[PBEsol] monoclinic InGaZnO₄ (space group #10), Caᵢ diffusion, with its cations ordered, path: the lowest for long-range travel along one line, charge +2 (remark: a rival form or path lies close; not checked against measurements): migration volume (positive if pressure raises the barrier) = 0.1 Å³, slope of the migration barrier with tensile biaxial strain in the (001) plane = -30 meV/%, slope of the migration barrier with tensile strain under uniaxial stress along [100] = -5 meV/%
[optB88-vdW on rev-vdW-DF2 geometries] bare (001)-oriented monoclinic HfO₂ surface, ordered monolayer of the sulfonic acid C18H38O3S (R-SO3H → RSO3* + H*, R = octadecyl, H* on a surface anion), coverage 2.53 molecules nm⁻², 2 per surface cell (remark: this kind of calculation missed its lab check; such changes were mostly too negative; includes a rearrangement of the surface): change in work function on coating (the step in the vacuum level, with no band bending) = -1.29 eV
[optB88-vdW//r2SCAN+rVV10] amorphous SiO₂ with 4.1 OH/nm², tricarbonyl(trimethylenemethane)ruthenium adsorbed on a full inhibitor layer of butylphosphonic acid (bound by BuPO3H2 + OH* → PC4H10O3* + H2O; 3.4 per nm²), surface cell area 1.45 nm² (remark: not checked against measurements; one patch of a glass that a learned potential made; the slab has a lower form): molecular adsorption energy (negative if bound) = -0.97 eV